Simulation summary

ordered K1.5Rb0.5NiO2 in #38 was studied in PBE+U (remark: doubtful: it includes the strain energy of another functional's geometry), where its mixing enthalpy with respect to I4/mmm Rb2NiO2 and I4/mmm K2NiO2 equals 5.942 meV atom⁻¹.
ordered K0.5Rb1.5NiO2 in #38 was studied in HSE06 (remark: doubtful: it includes the strain energy of another functional's geometry), where its mixing enthalpy with respect to I4/mmm Rb2NiO2 and I4/mmm K2NiO2 equals 5.699 meV atom⁻¹.